Computed values

Within PW6B95-D3(BJ)//ωB97X-D3(BJ), the gas-phase reaction Ru(tmm)(CO)2 + C6H5OH → RuH(OC6H5)(tmm)(CO)2 (second reactant: a molecular model of a phenolic hydroxyl; surface modeled: an oxidised carbon mask, or a resist; tmm: trimethylenemethane) (remark: not checked against measurements; a species has a lower, rearranged form; a species is a high-lying triplet, not what would really form) is found to have a reaction enthalpy at 298 K of 139.5 kJ/mol.
AlH(N(CH₃)₃) adsorbed on Al-terminated NiAl(100) was studied in RPBE//rev-vdW-DF2 (remark: the same calculation in rev-vdW-DF2 missed its lab check), where its formation energy (against Al(s), CH4(g), NH3(g) and H2(g)) equals 2.04 eV.
Within PBEsol on HSE06 geometries, the N–Ta complex (N_O–Ta_Zr) in m-O₂Zr (charge -1, spin 1/2, on the O site with 4 Zr at a mean 2.21 Å, about C1 symmetry, nucleus: Zr with 6 O at 2.08 to 2.29 Å and 1 N at 2.12 Å, 3.93 Å from the atom with the most spin) is found to have a net spin on the atom (in its Voronoi cell) of 0.037 electrons.
Within PW6B95-D3(BJ)//ωB97X-D3(BJ), the product complex of the gas-phase ligand exchange WH3Cl2 + AlH3 → WH4Cl + AlH2Cl (doublet) (remark: not checked against measurements; strong spin-orbit coupling is left out) is found to have an enthalpy at 298 K relative to the separated reactants of -197.1 kJ/mol.
Pb-doped anatase TiO₂ with 1 Pb on the Ti sublattice and 2 H at interstitial sites per 16 f.u. (fully optimized lattice, most stable atomic arrangement found) was studied in HSE06 on r2SCAN+rVV10 geometries (remark: the same calculation in r2SCAN+rVV10 missed its lab check; the rutile cell can't hold a distortion that may lower it; these methods wrongly put other TiO2 phases below rutile), where its energy relative to the rutile phase equals -113.1 meV per formula unit.
Within ωB97M-V/SMD//B3LYP-D4, the aqueous oxidation of the Si-H bond of Si-H on the dimer of a nine-atom cage cut from Si(100) and capped with H (a cluster model of silicon) by ClO⁻ (explicit solvation by 3 further H2O, 1 mol/L etchant, a pathway other than the lowest identified, oxidation proceeding in one step) (remark: this method missed its lab check; only the oxidant's O transfer was searched, and its Cl transfer may be much faster) is found to have a Gibbs energy barrier at 25 °C (largest rise from the reactants or any minimum reached first) of 93.9 kJ/mol.
The Al–vacancy complex (Al_Hf–V_O) in monoclinic HfO₂ (O site in a shell of 4 Hf, mean radius 2.20 Å, charge states 0 and -1 with net moments of 1 μB and 0 μB respectively, the 0 state being metastable) was studied in DD-r2SCAN (remark: such barriers missed their lab check, and real ones can be far lower), where its classical capture barrier from the configuration-coordinate curves (electron capture at charge 0) equals 0.22 eV and its Marcus capture barrier (electron capture at charge 0) equals 0.19 eV.
Within r2SCAN+rVV10, the reaction C2H5* → H* + C2H4(g) (β-hydride elimination; the group's β H atom goes to the In atom that bore the alkyl) at two neighbouring top atoms (In-C2H5 and In-H) on InN(0001) surface with spectator H adatoms away from the reaction site (H adatoms at 0.75 per surface atom, 1.30 nm² cell) (remark: not checked against measurements) is found to have an activation barrier of 1.11 eV, a reverse barrier (from an intermediate) of 1.05 eV and an overall barrier (largest rise from any state to a later one, desorption included) of 1.57 eV.
An O atom (in C5H7O2; bonded to C, and to Zn of the surface; accepting an H bond from O) of reacted acetylacetone (enol) (split into C5H7O2 (on Zn) and H (on O)) on fluorinated wurtzite ZnO(10-10) (F coverage 11.9 nm⁻²) (coverage 0.75 × 10¹⁴ cm⁻²) was studied in PBEsol ΔSCF on r2SCAN+rVV10 geometries (remark: not checked against measurements; the surface is metastable, as it has a lower form; other products may be lower), where its core-level O 1s binding-energy shift (relative to O bonded to C in gaseous Hacac) equals 0.61 eV.
Within r2SCAN meta-GGA, an O atom (bonded to 1 Ga and 2 Zn; 3.07 Å from the defect) at an O vacancy with one H 2.8 Å away (charge -1; as H on metal; the missing O was bonded to 4 In; the metals nearest to the vacant site are In at 1.7 Å, In at 2.0 Å, In at 2.2 Å, In at 2.4 Å and Ga at 3.4 Å) in amorphous In-Ga-Zn oxide (In:Ga:Zn = 3:2:1) (remark: not checked against measurements; a learned potential made the glass; it may ionize in a larger cell; metals trap two of the electrons, and in HSE06 such forms are almost never as stable as charge +1; without the cell's charged background, about 0.2 eV higher per unit of positive charge; with the core hole its sign may differ) is found to have an initial-state O 1s binding-energy shift (relative to its element's mean in the defect-free film) of -0.36 eV and an initial-state O 1s binding-energy shift (relative to the same atom without the defect) of 0.10 eV.
Within HSE06-D3//r2SCAN+rVV10, NF₃ on the bare GaAs(110) surface (0.74 intact molecules per nm²) (remark: the same calculation in r2SCAN+rVV10 missed its lab check; at best metastable, as a reacted form is lower in r2SCAN+rVV10) is found to have an adsorption energy (negative if bound) of -0.19 eV.
Within binary-encounter-Bethe (BEB) theory on G0W0 levels//ωB97X-D3(BJ), gaseous c-C4H6F2 (name: 1,1-difluorocyclobutane) (remark: this method missed its lab check) is found to have a peak total electron-impact ionization cross section of 11.7 Å².
Within LAK on r2SCAN geometries, GaN (P63mc) with Pb on 2.78% of the Ga sites (1.2×10²¹ cm⁻³) (periodic array of neutral dopants, at the undoped r2SCAN lattice, no spin-orbit coupling) (remark: not checked against measurements) is found to have a calculated mean energy of the majority-spin Pb s level in the gap (above the valence band edge) of 2.08 eV, a calculated bottom of the majority-spin Pb s level in the gap (above the valence band edge) of 1.77 eV, a calculated top of the majority-spin Pb s level in the gap (above the valence band edge) of 2.15 eV, a filling of the majority-spin Pb s level in the gap of 100 % and a share on Pb of the majority-spin Pb s level in the gap of 32 %.
Within DFT (PBEsol), tetragonal (P42/nmc) Hf0.5Zr0.5O2 with Sc on 9.38% of the cation sites and P on 9.38% of the cation sites (stress-free, one quasi-random Hf13Zr13Sc3P3O64 cell) (remark: the same calculation in r2SCAN+rVV10 missed its lab check; the tetragonal cell is distorted, and is tetragonal only on average) is found to have an energy relative to the polar Pca21 phase of -126.1 meV per formula unit.
Within r2SCAN meta-GGA, Be on Hf's site in HfB2 [P6/mmm] is found to have a Bader charge of Be of 1.67 e, a magnetic moment of Be of 0 μB, a relaxation volume of -3.4 Å³ and a shortest Be-B distance of 2.07 Å.
the reaction Ru(hfac)2(CO)2(g) + 5/3 O3(g) → Ru(s) + 2 CF3CHO(g) + 3 CF2O(g) + CO2(g) + 4 CO(g) (hfac: hexafluoroacetylacetonate) was studied in RPBE//rev-vdW-DF2 (remark: this method missed its lab check, putting depositions too far uphill), where its electronic reaction energy equals -8.49 eV, its reaction free energy with each gas at 1 bar (200 °C) equals -14.98 eV, its reaction free energy with each gas at 1 bar (300 °C) equals -16.23 eV and its reaction free energy with each gas at 1 bar (400 °C) equals -17.46 eV.
a Si vacancy near the SiO₂/4H-SiC(11-20) interface (distance to interface 1: 6.8 Å, within 4H-SiC, site coordination: 4 C) was studied in HSE06 hybrid DFT (remark: one site in one model; the defect moves or rebonds away from this site; this method missed its lab check), where its effective correlation energy U (charge +1) equals 0.92 eV, its effective correlation energy U (charge 0) equals 0.02 eV and its effective correlation energy U (charge -1) equals 0.36 eV.
Within RPBE//rev-vdW-DF2, the reaction Al(CH3)3Br* → Al(CH3)2Br* + CH3* on Al-terminated D023-ZrAl3(110) (remark: this method puts whole depositions too far uphill) is found to have a reaction energy (each species adsorbed separately) of -0.42 eV.
Within PBEsol on HSE06 geometries, the Hf–Li complex (Hf_Ga–Li_Ga) in monoclinic Ga₂O₃ (charge 0, spin 1/2, on the Ga site with 6 O at a mean 2.00 Å and the Ga site with 6 O at a mean 2.00 Å, about C1 symmetry, nucleus: O with 2 Ga at 1.80 to 1.81 Å and 1 Li at 1.98 Å, 2.91 Å from the atom with the most spin) is found to have an isotropic ¹⁷O hyperfine coupling a of -8.26 MHz, an axial ¹⁷O hyperfine coupling b (A∥ = a + 2b) of -19.7 MHz, a quadrupole coupling eQVzz/h of ¹⁷O of 3.88 MHz and a net spin on the atom (in its Voronoi cell) of 0.130 electrons.
An ordered monolayer of the phosphonic acid C4H11O3P (R-PO(OH)2 → RPO3* + H2, R = butyl) on bare Rh(111) (4.6 molecules per nm², 2 per cell) was studied in rev-vdW-DF2, where its number of gauche bonds in the tails equals 0 per cell, its mean number of bonds to the surface equals 3 per molecule and its mean bond length from the molecule's O to the surface's Rh equals 2.03 Å.
Within r2SCAN on r2SCAN+rVV10 geometries, a surface Ir atom (bonded to 9 Ir, and to O of the adsorbate; 0.1 Å above the adsorbate-free surface's top heavy atom; one of 3 alike) beside intact adsorbed Ti(OiPr)4 on bare Ir(111) (coverage 0.63 per nm²) is found to have a Bader charge of Ir (ground state) of 0.05 e and a Bader charge of Ir (with the core hole, counting its charge) of -0.10 e.
Within harmonic transition-state theory on RPBE//rev-vdW-DF2, the reaction AlH3I* + Cu* → AlH2I* + CuH* on Al/Cu-terminated θ-CuAl2(101) is found to have a log10 of the forward rate constant in s⁻¹ (200 °C, per site at unit coverages) of 10.0, a log10 of the forward rate constant in s⁻¹ (300 °C, per site at unit coverages) of 10.6, a log10 of the forward rate constant in s⁻¹ (400 °C, per site at unit coverages) of 11.0 and a log10 of the backward rate constant in s⁻¹ (300 °C, per site at unit coverages) of 9.0.
Within r2SCAN+rVV10, one triplet O2 molecule in Si₃₀B₈O₇₂ model of borosilicate glass with four B for every 15 Si (most favorable site in one cell, center to nearest glass atom 3.13 Å before insertion, shortest contact after insertion 3.00 Å for O–B, no thermal motion) (remark: the glass is a bond-switching model; the search can miss sites where the gas takes an electron or reacts) is found to have a Bader charge of the molecule of -0.01 e, a share of the free molecule's spin that stays on it of 0.99, a bond length in the molecule of 1.224 Å, a largest displacement of an atom of the glass of 0.08 Å and a strain energy of the glass of 0.00 eV.
The band of the symmetric C-H stretch of CH3 bonded to Si (3 modes per cell) at the reacting site after the step SiMe3(NMe2) → SiMe3* + NMe2* on bare α-quartz SiO₂(0001) reconstructed with surface Si-O-Si bridges (1.4 nm² per periodic cell) was studied in r2SCAN+rVV10 (remark: the product may have lower forms), where its mean length of the stretching bonds equals 1.094 Å and its Cartesian force constant between the bond's two atoms (along the bond) equals 30.2 eV/Å².
Within r2SCAN on HSE06 geometries, the N–N complex (N_O–N_O) in O₄SiZr [I4₁/amd] (charge -1, spin 1/2, about C1 symmetry, nucleus: N with 1 Si at 1.71 Å and 2 Zr at 2.16 to 2.26 Å, part of the defect and with the most spin) (remark: this charge is never the stable one) is found to have a quadrupole coupling eQVzz/h of ¹⁴N of 5.19 MHz and a net spin on the atom (in its Voronoi cell) of 0.741 electrons.
a vdW heterobilayer (top layer CdCl₂, bottom layer GaSe, parallel orientation, AbbA CaB stacking) (stacking sequence read from the bottom up, capital letters denote anions, lattice-matched by strain) was studied in HSE06-D3(BJ) on r2SCAN+rVV10 geometries (remark: not checked against measurements), where its electrostatic potential step (vacuum above minus below) equals 58.2 mV.
the reaction CCHCH2CHCCHCH2CO* + O* → CCHCH2CHCCHCHCO* + OH* on Pt(111) was studied in r2SCAN+rVV10//rev-vdW-DF2 (remark: not checked against measurements), where its reaction energy (each species adsorbed separately) equals -0.13 eV.
A Ga atom (bonded to 4 O; 3.55 Å from the defect) at an O vacancy with one H 2.1 Å away (charge -1; as H on metal; the missing O was bonded to 1 Ga and 3 Zn; the metals nearest to the vacant site are Ga at 1.7 Å, Zn at 1.8 Å, Zn at 2.0 Å, Zn at 2.6 Å and Zn at 2.7 Å) in a-InGaZnO₄ (cooling rate 270 K/ps) was studied in HSE06 on r2SCAN geometries (remark: such values missed their lab check; a learned potential made the glass; it may ionize in a larger cell; metals trap two of the electrons, and in HSE06 such forms are almost never as stable as charge +1; includes a lasting rearrangement of the glass; the sign means little, as η is near 1), where its quadrupole coupling C_Q of ⁷¹Ga equals -13.4 MHz.
Within HISS, a Si dangling bond (backed by three O) near the interface of SiO2 on Si0.5Ge0.5(001) strained to Si (3.6 Å into the amorphous SiO2 from interface 2, total charge 0, reaction: Si-H + HF → Si-F + H2) (remark: one path at one site in one model; not checked against measurements) is found to have a reverse barrier of 2.84 eV.
layered hexagonal Al₀.₇₅Sc₀.₂₅N (layers constrained to be planar) co-doped with 4.17% Hf on the cation sublattice and 4.17% C on the anion sublattice (stress-free, Al₃₄Sc₁₂Hf₂C₂N₄₆ SQS supercell, one configuration) was studied in r2SCAN+rVV10 (remark: not checked against measurements), where its lattice constant a equals 3.411 Å and its lattice constant c equals 4.310 Å.
Within RPBE//rev-vdW-DF2, CH₃CH(CH₃)NCHCH* on NiSi(010) (Ni/Si termination, cell with b < a < c) (remark: the same calculation in rev-vdW-DF2 missed its lab check) is found to have a formation energy (against CH4(g), NH3(g) and H2(g)) of 5.10 eV.
Within r2SCAN meta-GGA, the N–H complex (N_O–Hᵢ) in cassiterite (O₂Sn) (defect charge 0, Cs point symmetry) is found to have a bond length H-N (at the defect) of 1.024 Å, a distance H···O (to the nearest acceptor that the defect's H faces) of 2.146 Å and a net spin moment of 0 μB.